tin (space group P6₃/mmc), biaxially strained by +1.6% in the (112̄0) plane; DFT (PBEsol); theoretical bandgap energy: 0.00 eV; vs observed: unstrained Sn (α): band gap = 0.0 eV (0 K, direct)
HfSSe (space group P3m1); HSE06@PBE; theoretical bandgap energy: 1.36 eV
ErCoAuB₂ (space group I4̄m2), using the ErCoCuB₂ cell parameters; DFT (PBEsol); theoretical bandgap energy: 0.00 eV
GeSn₂N₄ (space group P2₁/m); HSE06@PBE; theoretical bandgap energy: 1.82 eV
In₂AlAs₃ (space group C222); hybrid DFT (HSE06); theoretical bandgap energy: 1.18 eV
Fe₂RhNi (space group P4/mmm), under uniaxial strain of +1.5% in the [001] direction; DFT (PBE); theoretical bandgap energy: 0.00 eV
rock-salt RbBr (space group Fm-3m), at 2 GPa; HSE06@PBE; theoretical bandgap energy: 5.66 eV; vs observed: RbBr (rocksalt, Fm-3m) at ambient pressure: band gap = 7.4 eV
Ga₆N₅As (space group Cm); hybrid DFT (HSE06); theoretical bandgap energy: 0.00 eV